DFT results

N12 gives the point defect As_Se (2-fold site) in Na2ZnGe2Se6 (space group Fmmm) (1 in 24) a calculated gap between filled and empty levels of 0.109 eV.
vdW-DF3-opt1 gives the point defect W_V in Cr3Si-type V3As (1 in 24) a calculated gap between filled and empty levels of 0.000 eV.
PBE0 gives the point defect Bi_Te in Cs2Mn3Te4 (space group Ibam) (1 in 16) (remark: not the ground state) a calculated gap between filled and empty levels of 1.560 eV, a net spin moment of the cell of 59 μB and a largest spin moment on one atom of 4.521 μB.
HSE06 gives Ba3Ge4 (space group Cmmm) a calculated gap between filled and empty levels of 0.029 eV.
PBEsol gives the point defect Sb_Ge (site 4 of 9) in Ge9Si (space group Cm) (1 in 45) a calculated gap between filled and empty levels of 0.000 eV.
LDA predicts that rock-salt YN (space group Fm-3m) has a calculated gap between filled and empty levels of 0.107 eV.
r2SCAN+rVV10 gives the point defect Bi_Sb in NaHgPbSb (space group F-43m) (1 in 8) a calculated gap between filled and empty levels of 0.000 eV.
r2SCAN+D3(BJ) gives a neutral Te-on-Sn antisite (next to 5 Se and 1 Te) in Sn2Se3Te (space group Pm) (24-atom cell) a calculated gap between filled and empty levels of 0.161 eV.
DD-RSH-CAM gives the point defect V_Sr[0] (site 2 of 2) in Sr2CaPbSe4 (space group P2/m) (32-atom cell) a calculated gap between filled and empty levels of 0.000 eV.
HSE06 gives the point defect V_As[0] (next to 4 Nb and 2 Ta) in TaNb7As3P5 (space group C2) (32-atom cell) a calculated gap between filled and empty levels of 0.000 eV.
r2SCAN predicts that the point defect Au_Cd (site 2 of 2) in Cd2InAl3O8 (space group Cm) (1 in 4) has a calculated gap between filled and empty levels of 0.708 eV.
HISS predicts that the point defect V_Sn[0] in SnGe2C (space group P-6m2) (32-atom cell) (remark: doubtful: the moment doesn't fit the electron count, so bands are partly filled on this k-mesh) has a calculated gap between filled and empty levels of 0.000 eV, a net spin moment of the cell of 1.5 μB and a largest spin moment on one atom of 0.364 μB.